antiperovskite Co4N by AM05 -> total magnetic moment per atom 1.23 μB per atom
Ti2TaPb (P4/mmm, #123) by PBEsol+DMFT -> max. long-lived d moment (PM state) 0.115 μB, highest instantaneous on-site magnetic moment of the d electrons 1.641 μB, mass enhancement m*/m 1.133
Nb4V2Mo3 (P-3m1, #164) by PBEsol -> bulk modulus K 216 GPa
Mg3HgS4 (P-43m) by r2SCAN -> m_e* 0.23 mₑ
SbSeCl (C2/m), +1% biaxial strain in the (100) plane by rVV10 (remark: without LO-TO splitting) -> ω_max(Γ) 207 cm^-1
ZrTiCo2Cu2In2 (P-4m2, #115) by PET-MAD-S 1.6 (machine-learned potential) -> lowest optical-branch frequency at the BZ center (negative for an imaginary mode) 54.81 cm^-1
chalcopyrite CuInS2 (I-42d), -2% biaxial strain in the (100) plane by B3LYP -> calculated band gap 1.44 eV [measured: unstrained CuInS2 (chalcopyrite, I-42d): band gap 1.55 eV (direct)]
MgZnGeSe3S (P1, #1) by PBEsol -> D_calc 4.344 g/cc, mean nearest-neighbor separation 2.347 Å, unit-cell parameter a 5.527 Å, b-axis length 5.595 Å, cell parameter along the c axis 6.591 Å, average bond length from S to its 3 closest atoms 2.350 Å
RbCrS2 (R3m, #160), +2% equibiaxial strain in (10-10) by PBEsol0 (remark: without LO-TO splitting) -> ω_max(Γ) 350 cm^-1
In3Ga3SSe5 (Cm) by r²SCAN+D3(BJ) -> m_e* 0.16 mₑ
InGa4Sb3As2 (R3m, #160) by MS2 (remark: doubtful: it includes the strain energy of another functional's geometry) -> formation energy from the elements -0.13 eV/atom
Sr3In (P4/mmm, #123) by PBEsol -> elastic stiffness c13 14.57 GPa, elastic stiffness c33 21.77 GPa, elastic stiffness c44 13.79 GPa, polarization-averaged intraband plasma energy 3.111 eV, ħω_p,ab 3.132 eV, c-axis Drude plasma frequency 3.070 eV